Calculated properties

(101) face of low cristobalite (SiO<sub>2</sub>) bearing 4.9 F atoms per nm², etch step (*O)2SiF2 + COF2(g) → (*O)SiF3 + *OCOF (COF2 breaking the Si-O back bond; once the site has reacted with 1 HF), supercell cross-section 1.63 nm²; transition-state theory on r2SCAN+rVV10 (remark: this method missed its lab check on barriers); log10 reaction rate (s⁻¹ per free site, from gas, 1 Torr, 25 °C): -25.5; log10 reaction rate (s⁻¹ per free site, from gas, 1 Torr, 250 °C): -14.5; log10 reaction rate (s⁻¹ per free site, from gas, 1 Torr, 600 °C): -8.5; log10 of the rate constant in s⁻¹ for reaction from the adsorbed state at 25 °C: -19.3; log10 of the rate constant in s⁻¹ for reaction from the adsorbed state at 250 °C: -6.6; log10 of the rate constant in s⁻¹ for reaction from the adsorbed state at 600 °C: 0.1
F-terminated Si(111), reaction H2(g) + F* → H* + HF(g) (exchange with a surface group; the two bonds swap partners) at a surface Si atom, periodic surface cell, 1.15 nm²; transition-state theory on HSE06-D3(BJ)//r2SCAN+rVV10 (remark: not checked against measurements); base-10 logarithm of the per-site rate (s⁻¹, per free site) of barrier crossing from the gas at 1 Torr and 400 °C: -11.9; base-10 logarithm of the per-site rate (s⁻¹, per free site) of barrier crossing from the gas at 1 Torr and 600 °C: -8.1; base-10 logarithm of the per-site rate (s⁻¹, per free site) of barrier crossing from the gas at 1 Torr and 800 °C: -5.8; base-10 logarithm of the per-site rate (s⁻¹, per free site) of barrier crossing from the gas at 1 Torr and 1000 °C: -4.2
Ge(111), with one H on each top Ge atom, etch step (*Ge)3GeH + H2O(g) → (*Ge)2GeH(OH) + *GeH (H2O breaking the Ge-Ge back bond), 1.25 nm² cell; transition-state theory on rev-vdW-DF2//r2SCAN+rVV10 (remark: r2SCAN+rVV10 missed its lab check on barriers); log10 reaction rate (s⁻¹ per free site, from gas, 1 Torr, 25 °C): -26.8; log10 reaction rate (s⁻¹ per free site, from gas, 1 Torr, 250 °C): -14.2; log10 reaction rate (s⁻¹ per free site, from gas, 1 Torr, 600 °C): -7.4; log10 of the rate constant in s⁻¹ for reaction from the adsorbed state at 25 °C: -20.5
otherwise H-saturated Si(110), reaction Si2H6(g) → SiH3* + SiH3* (dissociative adsorption; SiH3 goes to the Ge atom and SiH3 to the Si atom) at two bonded surface atoms (bare Si and bare Ge), periodic surface cell, 1.25 nm²; transition-state theory on HSE06-D3(BJ)//r2SCAN+rVV10 with a ωB97M-V cluster correction (remark: r2SCAN+rVV10 missed its lab check on barriers); base-10 logarithm of the per-site rate (s⁻¹, per free site) of barrier crossing from the gas at 1 Torr and 400 °C: -0.3; base-10 logarithm of the per-site rate (s⁻¹, per free site) of barrier crossing from the gas at 1 Torr and 600 °C: 0.1; base-10 logarithm of the per-site rate (s⁻¹, per free site) of barrier crossing from the gas at 1 Torr and 800 °C: 0.4; base-10 logarithm of the per-site rate (s⁻¹, per free site) of barrier crossing from the gas at 1 Torr and 1000 °C: 0.7; log10 of the rate constant in s⁻¹ from the adsorbed state at 400 °C: 6.9; log10 of the rate constant in s⁻¹ from the adsorbed state at 600 °C: 8.0